First-principles data

Within r2SCAN shifted to the HSE06 gap+SOC, Na$_{2}$TeI$_{6}$ in R$\bar{3}$, no. 148 is found to have a refractive index at 589 nm (E ⊥ c) of 3.29 and a n$_{c}$(589 nm) of 3.41. Within r2SCAN+U shifted to the HSE06 gap, TiTa$_{3}$(PO$_{4}$)$_{6}$ in P1, no. 1 is found to have a refractive index for 589 nm light polarised at an angle of 18° to the b-axis of 1.81, a refractive index at 37° from [001] at a wavelength of 589 nm of 1.86 and a 589 nm refractive index along an indicatrix axis inclined at 29° to a of 1.92. La$_{2}$UPuN$_{6}$ in P2$_{1}$/c, no. 14 was studied in r2SCAN shifted to the HSE06 gap, where its refractive index at 589 nm for light polarized nearly perpendicular to the ab plane equals 3.26, its refractive index n along [010] at λ = 589 nm equals 3.31 and its 589 nm refractive index along an indicatrix axis inclined at 6° to a equals 3.51. Within r2SCAN shifted to the HSE06 gap+SOC, CsBiIn$_{2}$Br$_{6}$ in R3, no. 146 is found to have a refractive index at 589 nm (E ⊥ c) of 2.39 and a n$_{c}$(589 nm) of 2.70. Within r2SCAN shifted to the HSE06 gap, tetragonal NdVO$_{4}$ is found to have a refractive index at 589 nm (E ⊥ c) of 1.99 and a n$_{c}$(589 nm) of 2.17. Within r2SCAN+rVV10 shifted to the HSE06 gap, C$_{9}$H$_{10}$N$_{2}$O$_{4}$S in P2$_{1}$, no. 4 is found to have a 589 nm refractive index along an indicatrix axis inclined at 3° to a of 1.73, a refractive index n along [010] at λ = 589 nm of 1.73 and a refractive index at 589 nm for light polarized nearly perpendicular to the ab plane of 1.84. CeP$_{5}$ in P2$_{1}$/m, no. 11 was studied in r2SCAN shifted to the HSE06 gap, where its refractive index for 589 nm light polarised at an angle of 18° to the b-axis equals 3.86, its refractive index at 20° from [001] at a wavelength of 589 nm equals 3.91 and its refractive index at 589 nm nearly normal to the bc plane equals 3.97. FeGa$_{2}$O$_{4}$ in I4$_{1}$/amd, no. 141 was studied in r2SCAN+U shifted to the HSE06 gap, where its refractive index at 589 nm (E ⊥ c) equals 1.98 and its n$_{c}$(589 nm) equals 1.96. Within r2SCAN+rVV10 shifted to the HSE06 gap, Tl$_{2}$SeBr$_{6}$ in I4/m, no. 87 is found to have a refractive index at 589 nm (E ⊥ c) of 2.93 and a n$_{c}$(589 nm) of 2.92. Within r2SCAN+rVV10 shifted to the HSE06 gap, PrCe2K3S6 in C2/m is found to have a refractive index at 589 nm normal to the ab plane of 1.99, a refractive index n along [010] at λ = 589 nm of 2.11 and a refractive index along the a axis at 589 nm of 2.11. Within r2SCAN+rVV10 shifted to the HSE06 gap, KLiInAs$_{2}$ in C2/m, no. 12 is found to have a refractive index n along [010] at λ = 589 nm of 2.89, a 589 nm refractive index along an indicatrix axis inclined at 44° to a of 3.15 and a refractive index at 22° from [001] at a wavelength of 589 nm of 4.02. LiNpBr$_{4}$ in Imma, no. 74 was studied in r2SCAN+rVV10 shifted to the HSE06 gap, where its refractive index along the a axis at 589 nm equals 1.82, its refractive index n along [010] at λ = 589 nm equals 1.92 and its n$_{c}$(589 nm) equals 1.89. Cs$_{2}$ReOCl$_{5}$ in I4mm, no. 107 was studied in r2SCAN+rVV10 shifted to the HSE06 gap, where its refractive index at 589 nm (E ⊥ c) equals 1.83 and its n$_{c}$(589 nm) equals 1.89. CH3O3PPb in R-3 was studied in r2SCAN+rVV10 shifted to the HSE06 gap, where its refractive index at 589 nm (E ⊥ c) equals 1.72 and its n$_{c}$(589 nm) equals 1.75. WMo$_{3}$S$_{8}$ in P$\bar{6}$m2, no. 187 was studied in r2SCAN+rVV10 shifted to the HSE06 gap, where its refractive index at 589 nm (E ⊥ c) equals 4.85 and its n$_{c}$(589 nm) equals 3.10. Within r2SCAN+rVV10 shifted to the HSE06 gap, In$_{2}$USnSe$_{4}$ in P2/m, no. 10 is found to have a 589 nm refractive index along an indicatrix axis inclined at 42° to a of 4.05, a refractive index at 24° from [001] at a wavelength of 589 nm of 4.26 and a refractive index n along [010] at λ = 589 nm of 5.23. Within r2SCAN+rVV10 shifted to the HSE06 gap, Cu2SnCl6 in R-3 is found to have a refractive index at 589 nm (E ⊥ c) of 2.66 and a n$_{c}$(589 nm) of 2.05. NaCdAlF$_{6}$ in Pnma, no. 62 was studied in r2SCAN shifted to the HSE06 gap, where its refractive index along the a axis at 589 nm equals 1.43, its refractive index n along [010] at λ = 589 nm equals 1.43 and its n$_{c}$(589 nm) equals 1.42. Within r2SCAN shifted to the HSE06 gap, LiNbWO$_{6}$ in P$\bar{4}$2$_{1}$m, no. 113 is found to have a refractive index at 589 nm (E ⊥ c) of 2.34 and a n$_{c}$(589 nm) of 2.27. Cu$_{2}$MgSnSe$_{4}$ in I$\bar{4}$2m, no. 121 was studied in r2SCAN shifted to the HSE06 gap, where its refractive index at 589 nm (E ⊥ c) equals 3.00 and its n$_{c}$(589 nm) equals 3.44. BaSb$_{2}$Se$_{4}$ in Cmcm, no. 63 was studied in r2SCAN+rVV10 shifted to the HSE06 gap, where its refractive index along the a axis at 589 nm equals 4.14, its refractive index n along [010] at λ = 589 nm equals 4.53 and its n$_{c}$(589 nm) equals 5.09. RbBiGeO4 in P21/m was studied in r2SCAN shifted to the HSE06 gap+SOC, where its refractive index at 6° from [001] at a wavelength of 589 nm equals 1.86, its refractive index n along [010] at λ = 589 nm equals 1.88 and its refractive index at 589 nm nearly normal to the bc plane equals 1.94. Within r2SCAN shifted to the HSE06 gap, Ca3C3Se in P-6m2 is found to have a refractive index at 589 nm (E ⊥ c) of 2.23 and a n$_{c}$(589 nm) of 3.09. NaSnBrF$_{2}$ in P2$_{1}$/m, no. 11 was studied in r2SCAN shifted to the HSE06 gap, where its 589 nm refractive index along an indicatrix axis inclined at 41° to a equals 1.79, its refractive index n along [010] at λ = 589 nm equals 1.96 and its refractive index at 29° from [001] at a wavelength of 589 nm equals 2.01.